Simulation summary

[HSE06 ΔSCF on r2SCAN geometries] amorphous phase of In-Ga-Zn-O with 1:4:1 cation stoichiometry, O atom (neighbours Ga at 1.85 Å (which has 3 O), Zn at 1.95 Å (4 O), In at 2.06 Å (6 O); 3.23 Å from the defect) at an O vacancy (charge 0; the missing O was bonded to 3 Ga; nearest metals Ga at 1.4 Å, Ga at 1.6 Å, Ga at 2.1 Å, Ga at 2.8 Å and Ga at 3.4 Å) (remark: not checked against measurements; a learned potential made the glass): O 1s binding energy relative to the average for oxygen in the defect-free film = -1.20 eV
[scalar-relativistic r2SCAN] Sc–Tc pair (neutral atoms, isolated), lowest electronic state found, relative to the separate atoms (remark: not checked against measurements; r2SCAN's free Tc atom has a configuration that isn't the lowest in CCSD(T)): interaction energy ΔE_int at 1.5 Å = 3.741 eV, interaction energy ΔE_int at 1.6 Å = 0.472 eV, interaction energy ΔE_int at 1.8 Å = -2.441 eV, interaction energy ΔE_int at 2 Å = -3.115 eV
[HSE06 on r2SCAN+rVV10 geometries] antipolar orthorhombic Pbca Hf0.5Zr0.5O2 with cation fractions of 3.12% scandium and 3.12% tantalum, stress-free, one quasi-random Hf15Zr15ScTaO64 cell (remark: not checked against measurements): energy relative to the polar orthorhombic Pca2_1 phase = -10.3 meV per formula unit
[CCSD(T)//ωB97X-D3(BJ)] the gas-phase dissociative ionization e⁻ + StBu → (CH3)2CS + CH3⁺ + 2 e⁻, parent molecule: tert-butanethiyl radical (remark: not checked against measurements): thermodynamic energy threshold E_thr at 0 K = 11.15 eV
[ωB97X-D3(BJ)] gaseous Ti(NCO)4, name: tetrakis(isocyanato)titanium: zero-point energy correction = 1.471 eV
[r2SCAN on r2SCAN+rVV10 geometries] bare α-Al2O3(0001), surface Al atom (bonded to 3 O, and to C of the adsorbate; 0.6 Å above the adsorbate-free surface's top heavy atom) beside reacted ZnMe2 (split into CH3Zn (on O) and CH3 (on Al)), coverage 0.73 per nm² (remark: other products may be lower): ground-state Bader charge of Al = 2.43 e, net Bader charge of the core-ionized aluminum atom, core-hole charge included = 2.79 e
[ωB97M-V//ωB97X-D3(BJ)] Cl⁺ elimination from MoO2Cl(OH)⁺ in vacuum to yield MoO2(OH) (remark: not checked against measurements): fragmentation energy at 0 K = 5.91 eV
[transition-state theory on optB88-vdW//r2SCAN+rVV10] fluorine-terminated TiN(111) with fluorine on every site that the next nitrogen layer would occupy, HfCl4 adsorbed, 0.93 nm² cell (remark: not checked against measurements): E_a(molecular desorption, 250 °C) in the Arrhenius rate law = 0.41 eV, base-10 logarithm of the rate constant for desorption of the intact molecule in s⁻¹ at 150 °C = 11.3, base-10 logarithm of the rate constant for desorption of the intact molecule in s⁻¹ at 250 °C = 12.2, base-10 logarithm of the rate constant for desorption of the intact molecule in s⁻¹ at 350 °C = 12.8
[HSE06] w-AlN, substitutional Sn impurity at the Al site, net spin 0 μB at charge +1 and 1 μB at charge 0 (remark: one charge is never the lowest (negative U); from an extrapolated curve; such barriers missed their lab check, and real ones can be far lower): height of the crossing point above the initial-state minimum in the configuration coordinate diagram, electron capture at q = +1 = 0.00 eV
[rev-vdW-DF2//r2SCAN+rVV10] bare molybdenum(110), reaction [CH3O3S]* + MoCl5 → Cl* + [CH3O3S]MoCl4* at a full inhibitor layer of methanesulfonic acid (bound by MeSO3H → CH3SO3* + ½ H2; 5.9 per nm²), 1.54 nm² cell (remark: not checked against measurements; from a constrained structure, not a true saddle; includes a rearrangement of the surface; the adsorbed precursor is ionized, so this holds only at about one per cell; the top may be a constrained point on the way into the layer): ΔE‡ (from the adsorbed state) = 1.35 eV
[r2SCAN+rVV10] a-Al3O3N, reaction Al-O + H2O → Al-OH + H-O of one molecule with one Al-O bond, at one 1.72 Å bond picked as typical, with the attacked Al bonded to 3 O and 1 N, and the leaving O to 3 Al at angles of 109° and 144° to the bond (remark: this method missed its lab check on reaction energies; a learned potential made the glass; other bonds change too; the search is unsure in glasses with a metal; the attacked bond doesn't fully break; includes a lasting rearrangement of the glass): G(products) − G(reactants) at 25 °C with each gas at 1 bar = 1.48 eV, G(products) − G(reactants) at 400 °C with each gas at 1 bar = 2.15 eV, G(products) − G(reactants) at 900 °C with each gas at 1 bar = 3.00 eV
[detailed balance with unit sticking on r2SCAN+rVV10//rev-vdW-DF2] Mo(N(CH3)2)4 adsorbed on Mo/N-terminated β-Mo2N(001) (remark: the same calculation in rev-vdW-DF2 missed its lab check on binding energies; may include the slab's own magnetism): log₁₀ of the desorption rate coefficient in s⁻¹ at 200 °C = -28.5, log₁₀ of the desorption rate coefficient in s⁻¹ at 300 °C = -19.6, log₁₀ of the desorption rate coefficient in s⁻¹ at 400 °C = -13.4
[r2SCAN+rVV10//rev-vdW-DF2] *Ni(CO)4 → *Ni(CO)3 + *CO on NiAl(110) (Al/Ni-terminated, Ni precoverage 22.4 nm⁻²), 0.94 nm² cell (remark: the same calculation in rev-vdW-DF2 missed its lab check on clean surfaces' barriers; the surface itself rearranges; may include the slab's own magnetism; an adsorbed state may be short-lived; it may split as it lands): intrinsic activation energy of the surface step, from the adsorbed reactant = 0.15 eV
[r²SCAN] hexagonal GaN, substitutional Ru impurity at the Ga site, net spin 1 μB at charge +2 and 0 μB at charge +1: offset ΔQ of the potential energy curve minima for charge states +2 and +1 = 0.98 amu^½ Å, largest atomic displacement between the +2 and +1 charge states = 0.05 Å
[HSE06 on r2SCAN geometries] amorphous phase of In-Ga-Zn-O with 1:1:4 cation stoichiometry, O atom (bonded to 4 Zn; 3.50 Å from the defect) at an O vacancy holding two H (charge +2; as one H on metal and a hydroxyl; the missing O was bonded to 1 In and 3 Zn; nearest metals Zn at 1.9 Å, Zn at 2.0 Å, Zn at 2.4 Å, In at 2.6 Å and Ga at 3.1 Å) (remark: such values missed their lab check; a learned potential made the glass): nuclear quadrupole coupling constant C_Q of ¹⁷O = -3.67 MHz
[transition-state theory on rev-vdW-DF2//r2SCAN+rVV10] bare W(110), reaction MoOCl4 → MoOCl3* + Cl* at a full inhibitor layer of trimethoxy(propyl)silane (bound by Si(nPr)(OMe)3 → SiC5H13O2* + CH2O* + ½ H2; 2.0 per nm²), 1.48 nm² cell, gas at 10 Pa (remark: not checked against measurements; a product has no bond to the surface, and might desorb; each molecule is taken to wait as the bound ion; the adsorbed precursor is ionized, so this holds only at about one per cell; the inhibitors move aside, over an unknown barrier; the product can fall back, so it assumes a further step that takes 1 s; with estimated vibrations): log₁₀ of the net reaction rate per surface site (s⁻¹) at 250 °C, side reactions ignored = -1.6, log₁₀ of the net reaction rate per surface site (s⁻¹) at 400 °C, side reactions ignored = -1.5, log₁₀ of the net reaction rate per surface site (s⁻¹) at 550 °C, side reactions ignored = -1.5
[B2GP-PLYP-D3(BJ)//ωB97X-D3(BJ)] gas-phase dissociative electron attachment e⁻ + GaH2(OtBu) → GaH(OtBu) + H⁻ (remark: not checked against measurements): thermodynamic energy threshold E_thr at 0 K = 2.76 eV
[optB88-vdW//rev-vdW-DF2] Al3Ta(110)-Al surface carrying an atomic O adlayer, 1.4 nm² cell (remark: not checked against measurements; the surface itself rearranges; at best metastable in rev-vdW-DF2; lies above a mixture of thinner and denser layers in rev-vdW-DF2; may be far too high, as forms that rebuild the surface were set aside): average formation energy per adsorbate at a coverage of 18.6 nm⁻², relative to gas-phase O2 = -4.34 eV, average formation energy per adsorbate at a coverage of 19.4 nm⁻², relative to gas-phase O2 = -4.33 eV
[PBEsol] SrTiO3 in the perovskite structure with 1 Na and 1 F substituting for Sr and O, respectively, per 4 f.u., lowest arrangement found, stress-free, space group Cm (remark: not checked against measurements; its symmetry isn't settled): lowest zone-centre optical mode frequency (20-atom cell, LO–TO splitting neglected) = 25 cm⁻¹, maximum zone-center optical frequency ω_max for the 20-atom cell excluding LO-TO splitting = 833 cm⁻¹
[B3LYP-D4/C-PCM with no outer waters] [VO2Cl(OH)]− in water, tetrahedral, singlet: internuclear distance between the most positively charged H and the O bonded to it = 0.972 Å, vibrational ZPE = 53.8 kJ/mol, vanadium coordination number (CN) = 4
[r2SCAN+rVV10] wurtzite-structure GaN containing 4.17 at.% magnesium and 4.17 at.% silicon relative to total cations, stress-free, one quasi-random Ga44Mg2Si2N48 cell: mean BEC of Ga perpendicular to c = 2.63 e, mean Z*_∥(Ga), parallel to c = 2.76 e, mean BEC of Mg perpendicular to c = 1.86 e, mean Z*_∥(Mg), parallel to c = 1.99 e, mean BEC of Si perpendicular to c = 3.12 e, mean Z*_∥(Si), parallel to c = 3.19 e
[transition-state theory on PBE0-D3(BJ)] gas-phase reaction Y(OEt)3 + NH3 → Y(NH2)(OEt)2 + EtOH (remark: not checked against measurements; the saddle lies below the separated products; the reactants first form a complex; the barrier from the reactants' complex may be much higher): log10 of the rate per molecule in s⁻¹ at a co-reactant partial pressure of 100 Pa and 200 °C = -0.7, log10 of the rate per molecule in s⁻¹ at a co-reactant partial pressure of 100 Pa and 300 °C = 0.8, log10 of the rate per molecule in s⁻¹ at a co-reactant partial pressure of 100 Pa and 400 °C = 2.0
[ωB97M-V/SMD//B3LYP-D4 with no outer waters] aqueous conversion of [YF(OH)(H2O)6]⁺ (dodecahedral, singlet) to [YF(OH)(H2O)5]⁺ (capped octahedral, singlet), balanced by liquid water (remark: not checked against measurements): standard-state Gibbs free energy change (25 °C) = 0.4 kJ/mol
[r²SCAN] orthorhombic Si2Ti (No. 70), C54 structure, axes b < a < c, in shear on (011) along [01-1], other stresses relaxed (remark: past the first instability in r2SCAN): ε_⊥ (normal to the slip plane) at shear strain γ = 21% = 2.9 %, ε_⊥ (normal to the slip plane) at shear strain γ = 24.5% = 3.7 %, ε_⊥ (normal to the slip plane) at shear strain γ = 28% = 4.6 %, ε_⊥ (normal to the slip plane) at shear strain γ = 31.5% = 5.7 %